Simulation summary

At the RPBE//rev-vdW-DF2 level, the reaction CH3CH(CH3)NCHCH3* → CH3CH(CH3)NCCH3* + H* on Al/Cu-terminated θ-CuAl2(101) shows an intrinsic activation energy of the surface step, from the adsorbed reactant of 0.80 eV and a saddle-point energy with respect to the gaseous reactant of 0.79 eV.
According to optB88-vdW//rev-vdW-DF2, hydrogen loss from adsorbed CH3CCH3 (CH3CCH3* → CH3CCH2* + H*) on the Mo/Si-terminated (110) slab of tetragonal MoSi2 (remark: the same calculation in rev-vdW-DF2 missed its lab check) has an intrinsic activation energy of the surface step, from the adsorbed reactant of 0.68 eV.
At the rev-vdW-DF2 level, the dissociation of adsorbed CH3C(CH)(CH2)NH2 into adsorbed CH3C(C)(CH2)NH2 and H on Pt(111) (remark: this method missed its lab check) shows an intrinsic activation energy of the surface step, from the adsorbed reactant of 0.72 eV.
At the optB88-vdW//rev-vdW-DF2 level, the dissociation of adsorbed CH2CCH2 into adsorbed CH2CCH and H on the Hf/N-terminated HfN(100) surface (remark: the same calculation in rev-vdW-DF2 missed its lab check) shows an intrinsic activation energy of the surface step, from the adsorbed reactant of 1.16 eV and a saddle-point energy with respect to the gaseous reactant of -1.00 eV.